DFT results

Fe3Ir4 [C2/m] / r2SCAN / magnetic moment per atom 0.34 Bohr magnetons per atom
monoclinic AgSn<sub>2</sub>As<sub>3</sub> (silver tin arsenide) [Cc, monoclinic] / r²SCAN+rVV10 / magnetic moment per atom 0.00 Bohr magnetons per atom
Al4SiC4 [Pnma] / r²SCAN+rVV10 / magnetic moment per atom 0.00 Bohr magnetons per atom
cubic ScGe (scandium germanide) [Fm-3m, cubic] / r2SCAN / magnetic moment per atom 0.00 Bohr magnetons per atom
Heusler MgNi<sub>2</sub>Sn / r2SCAN / magnetic moment per atom 0.00 Bohr magnetons per atom
tetragonal Ca1 H1 Sb1 Zn1 [P4/nmm, tetragonal] / r²SCAN+rVV10 / magnetic moment per atom 0.00 Bohr magnetons per atom
tetragonal Ca1 Ge1 Li2 Se4 [I-42m, tetragonal] / r2SCAN / magnetic moment per atom 0.00 Bohr magnetons per atom
trigonal Se1 Te1 [P3<sub>1</sub>21, trigonal] / r²SCAN+rVV10 / magnetic moment per atom 0.00 Bohr magnetons per atom
triclinic Ge1 K2 O1 S2 [P-1, triclinic] / r2SCAN / magnetic moment per atom 0.00 Bohr magnetons per atom
monoclinic Hg<sub>2</sub>WO<sub>4</sub> (mercury tungsten oxide) [C2/c, monoclinic] / r²SCAN+U / magnetic moment per atom 0.00 Bohr magnetons per atom
rhombohedral intermetallic Th<sub>2</sub>TiAl<sub>3</sub> [R-3m, rhombohedral] / revTPSS / magnetic moment per atom 0.00 Bohr magnetons per atom
monoclinic Cu3 Ga3 Se2 Te4 [C2, monoclinic] / r²SCAN+rVV10 / magnetic moment per atom 0.00 Bohr magnetons per atom
Mo2GaC MAX phase [P63/mmc] / r2SCAN / magnetic moment per atom 0.00 Bohr magnetons per atom
CaZrMn4Si4 [P4/mmm] / r2SCAN / magnetic moment per atom 0.00 Bohr magnetons per atom
rhombohedral Al<sub>2</sub>S<sub>3</sub> (aluminum sulfide) [R-3c, rhombohedral] / r2SCAN / magnetic moment per atom 0.00 Bohr magnetons per atom
SrCaB5O9Cl·H2O [P1] / r2SCAN / magnetic moment per atom 0.00 Bohr magnetons per atom